Simulation summary

Crystal, System, Theory, Remark, Result
Cl-terminated Si0.5Ge0.5(100)-(2×1) (one Cl per dimer atom), "surface Si atom (bonded to Cl and 2 Ge, and to O of the adsorbate; 1.7 Å below the adsorbate-free surface's top heavy atom) beside adsorbed atomic O, adsorbed at a surface density of 0.82 × 10¹⁴ per cm²", r²SCAN ΔSCF on r²SCAN+rVV10 geometries, one random arrangement of the alloy; a bond of the surface opens, "Si 2p3/2 binding energy (referenced to the vacuum level of the adsorbate-free surface, calibrated to one measured line) 106.89 eV; Si 2p3/2 core-level shift with respect to the substrate line 1.59 eV; initial-state contribution to the Si 2p3/2 core-level shift relative to the substrate peak 1.00 eV; final-state contribution to the Si 2p3/2 core-level shift relative to the substrate peak 0.59 eV"
bare 2×2 adatom–rest-atom reconstructed (111) face of Si, "surface Si atom (bonded to 3 Si, and to O of the adsorbate; 1.1 Å below the adsorbate-free surface's top heavy atom) beside reacted MoO2Cl2 (split into ClMoO2 (on Si) and Cl (on Si)), adsorbed at a surface density of 0.65 × 10¹⁴ per cm²", PBEsol ΔSCF on r²SCAN+rVV10 geometries, "its lab check passed, but had no case like this; the real surface's full reconstruction is left out; other products may be lower; less sure, as electrons probably drifted into a level that the hole pulls down", "Si 2p3/2 binding energy (referenced to the vacuum level of the adsorbate-free surface, calibrated to one measured line) 105.02 eV; Si 2p3/2 core-level shift with respect to the substrate line 0.80 eV"
bare β-Si3N4 (0001) surface, "Si atom (bonded to H and 3 Cl, and to N of the surface) of intact adsorbed SiHCl3, adsorbed at a surface density of 0.67 × 10¹⁴ per cm²", HSE06 ΔSCF on r²SCAN+rVV10 geometries, "its lab check passed, but had no case like this; the surface is metastable, as it has a lower form; at best metastable, as a reacted form is lower; less sure, as electrons probably drifted into a level that the hole pulls down", "Si 2p3/2 binding energy (referenced to the vacuum level of the adsorbate-free surface, calibrated to one measured line) 109.62 eV; Si 2p3/2 core-level shift with respect to the substrate line 2.81 eV"